According to DFT-PBEsol, a (010) slab of monoclinic ZrNa<sub>2</sub>Se<sub>3</sub> in C2/m (17.9 Å thick layer) has an E<sub>surf</sub> of 0.73 J/m2. At the DFT (r2SCAN) level, a (100) slab of CrB-type WB (4.7 Å thick layer) shows an E<sub>surf</sub> of 3.89 J/m2.